First-principles data

Within harmonic transition-state theory on optB88-vdW//rev-vdW-DF2, the step Si$_{2}$H$_{6}$* + Cl* → SiH$_{3}$SiH$_{2}$* + HCl* on Ru(0001) with a preadsorbed Cl coverage of 5.9 nm⁻² (1.02 nm² surface supercell) (remark: the same calculation in rev-vdW-DF2 missed its lab check on clean surfaces' barriers; an adsorbate has partly split; the barrier may be too high, as the path starts above the reactants' lowest state; a lower path, on which other bonds change too, may exist; the barrier may be too low, as DFT didn't follow the whole path) is found to have a log10 of the backward rate constant in site⁻¹ s⁻¹ at 300 °C and unit coverages of 0.6.
the reaction H2* → 2 H* on Rh(211) precovered with 2.2 hfac per nm² (1.78 nm² cell, hfac: hexafluoroacetylacetonate) was studied in harmonic transition-state theory on RPBE//rev-vdW-DF2 (remark: the layer rearranges into a lower form than its reference; the search may have missed a lower arrangement of the layer), where its log10 of the backward rate constant in site⁻¹ s⁻¹ at 300 °C and unit coverages equals 7.0.